At the RPBE at r2SCAN's lattice level, the H-Hf pair ($\mathrm{H_{i}}$–$\mathrm{Hf_{Al}}$) in rhombohedral LaAlO$_{3}$ (charge +1, C1 symmetry, local vibrational mode: the 2nd highest of 4, mainly a stretch of Hf-H) (remark: may depend on the cell's size and k-points) shows a vibrational frequency in the harmonic approximation of 1003 1/cm.
At the r2SCAN+rVV10 level, the band of the Si-O stretch of O bonded to Mg and Si (the higher in wavenumber of 2 such; one mode per cell) at the reacting site before the step Mg-O-H* + HfCl4 → Mg-O-HfCl3* + HCl (earlier: MgCp2 binds at O-H and loses Cp as CpH, then H2O replaces the grafted group's Cp with OH, releasing CpH) on Q³ α-cristobalite SiO$_{2}$(101) surface (4.9 SiOH nm⁻²) (supercell cross-section 1.6 nm²) (remark: such values missed their lab check in r2SCAN+rVV10; other bonds also changed, which the equation doesn't show) shows a vibrational frequency in the harmonic approximation of 1102 1/cm and a harmonic wavenumber with deuterium substituted for hydrogen of 1101 1/cm.
According to RPBE at r2SCAN's lattice, the Zn-N pair ($\mathrm{Zn_{i}}$–$\mathrm{N_{O}}$) in wurtzite ZnO (charge +1, C1 symmetry, local vibrational mode: the 2nd highest of 3 found about its light atoms) (remark: its lab check passed, but had no case like this; may lie within the host's longitudinal optical band) has a vibrational frequency in the harmonic approximation of 595 1/cm.
According to r2SCAN+rVV10, a loss peak (mostly the umbrella of CH3 bonded to Mo and Si) in the infrared difference spectrum (after less before, reacting groups only, field normal to the surface, 20 cm-1 line width) of the step F* + SiMe3* → SiMe3F (earlier: SiMe3F dissociates at its bond to F) on clean (110) surface of molybdenum (supercell cross-section 1.1 nm²) (remark: such values missed their lab check in r2SCAN+rVV10; the product may have lower forms) has a vibrational frequency in the harmonic approximation of 1342 1/cm.
At the r2SCAN+rVV10 level, the band of the C-C stretch of CH bonded to two C and Ru (one mode per cell) at the reacting site after the step O-H* + RuCp2 → O-Ru(C5H5)* + CpH on hydroxyl-covered (0001) face of alpha-Al$_{2}$O$_{3}$ with 15.3 bridged OH groups/nm² (supercell cross-section 1.4 nm²) (remark: such values missed their lab check in r2SCAN+rVV10; the product may have lower forms) shows a vibrational frequency in the harmonic approximation of 1113 1/cm and a harmonic wavenumber with deuterium substituted for hydrogen of 1056 1/cm.
According to PBEsol at r2SCAN's lattice, the H-Zr pair ($\mathrm{H_{i}}$–$\mathrm{Zr_{La}}$) in A-La$_{2}$O$_{3}$ (charge +2, C1 symmetry, local vibrational mode: the highest of 3 found about its light atoms, mainly a stretch of O-H) (remark: the structure may be metastable in r2SCAN; further local modes may be missing; rough, as the stretch pulls hard on its neighbours) has a vibrational frequency in the harmonic approximation of 2877 1/cm.
According to DFT (r2SCAN), the Mg-As pair ($\mathrm{Mg_{Si}}$–$\mathrm{As_{Si}}$) in 4H-SiC (4H polytype, charge -1, C1 symmetry, local vibrational mode: the highest of 5, mostly of atoms other than the defect's Mg) (remark: the structure may be metastable in r2SCAN; may lie within the host's longitudinal optical band) has a vibrational frequency in the harmonic approximation of 971 1/cm.
According to DFT-PBEsol, the band of the torsion of OH bonded to Hf (mixed with the Hf-O stretch of OH bonded to Hf; one mode per cell) at the reacting site before the step O-H* + InMe3 → O-InMe2* + CH4 on hydroxylated monoclinic HfO2(-111), with 2.3 terminal OH and 2.3 bridging OH per nm² (1.3 nm² cell) (remark: such values missed their lab check in r2SCAN+rVV10) has a vibrational frequency in the harmonic approximation of 537 1/cm.